First-principles data

Calculations on cesium carbide (CsC6) in R-3m with DFT (r2SCAN) yield an elongation of the equilibrium shape of 1, a share of the equilibrium shape on its main form of face of 86 % and a mean surface energy of the equilibrium shape of 0.26 J/m². With r2SCAN+rVV10, we obtain for LiGeSi3As4 in C2/m an elongation of the equilibrium shape of 1.21, a flatness of the equilibrium shape of 2.41, a share of the equilibrium shape on its main form of face of 52 %, a mean surface energy of the equilibrium shape of 0.44 J/m², a formation energy of a 5 nm particle of -0.077 eV per atom and a sphericity of the equilibrium shape of 0.75. Calculations on NaLiSiB3 in P-3m1 with DFT (r2SCAN) yield an elongation of the equilibrium shape of 1, a flatness of the equilibrium shape of 3.67, a share of the equilibrium shape on its main form of face of 60 %, a mean surface energy of the equilibrium shape of 0.61 J/m², a formation energy of a 5 nm particle of -0.004 eV per atom and a sphericity of the equilibrium shape of 0.71. With r2SCAN+U+rVV10, we obtain for LiNbO3-type gallium ferrite an elongation of the equilibrium shape of 1. Calculations on lutetium telluride (Lu4Te5) in P6_3/mmc with DFT (r2SCAN) yield an elongation of the equilibrium shape of 1, a share of the equilibrium shape on its main form of face of 89 % and a share of the equilibrium shape on {001} of 89 %. With r2SCAN+rVV10, we obtain for mercury tin arsenide (HgSnAs2) in I-42d an elongation of the equilibrium shape of 1.03, a flatness of the equilibrium shape of 1, a share of the equilibrium shape on its main form of face of 42 %, a mean surface energy of the equilibrium shape of 0.57 J/m², a formation energy of a 5 nm particle of 0.091 eV per atom and a sphericity of the equilibrium shape of 0.96. With DFT (r2SCAN), we obtain for RbMo2O4 in P21/m an elongation of the equilibrium shape of 1.05, a flatness of the equilibrium shape of 3.03, a share of the equilibrium shape on its main form of face of 58 %, a mean surface energy of the equilibrium shape of 0.69 J/m², a formation energy of a 5 nm particle of -1.958 eV per atom and a sphericity of the equilibrium shape of 0.75. With DFT (r2SCAN), we obtain for BaLaPd2 intermetallic in Amm2 an elongation of the equilibrium shape of 1.03, a flatness of the equilibrium shape of 1.4, a share of the equilibrium shape on its main form of face of 37 %, a mean surface energy of the equilibrium shape of 0.59 J/m², a formation energy of a 5 nm particle of -0.517 eV per atom and a sphericity of the equilibrium shape of 0.90. Calculations on CsSc2Zr2N5 in P63/mmc with DFT (r2SCAN) yield an elongation of the equilibrium shape of 1, a share of the equilibrium shape on its main form of face of 87 % and a mean surface energy of the equilibrium shape of 0.38 J/m². Calculations on hcp Zn in P63/mmc with r2SCAN+rVV10 yield an elongation of the equilibrium shape of 1, a flatness of the equilibrium shape of 1.55, a share of the equilibrium shape on its main form of face of 36 %, a mean surface energy of the equilibrium shape of 0.86 J/m², a formation energy of a 5 nm particle of 0.101 eV per atom and a sphericity of the equilibrium shape of 0.90. As measured, it has a mean surface energy of 0.83 J/m² (solid-vapor, at the melting point). With DFT (r2SCAN), we obtain for Fe6AlSn intermetallic in P4/mmm an elongation of the equilibrium shape of 1, a flatness of the equilibrium shape of 1.16, a mean surface energy of the equilibrium shape of 1.76 J/m², a formation energy of a 5 nm particle of 0.162 eV per atom and a sphericity of the equilibrium shape of 0.95. With r2SCAN+rVV10, we obtain for strontium digermanide (SrGe2) in P6_3mc an elongation of the equilibrium shape of 1.23, a flatness of the equilibrium shape of 1, a mean surface energy of the equilibrium shape of 0.92 J/m², a formation energy of a 5 nm particle of -0.394 eV per atom and a sphericity of the equilibrium shape of 0.96.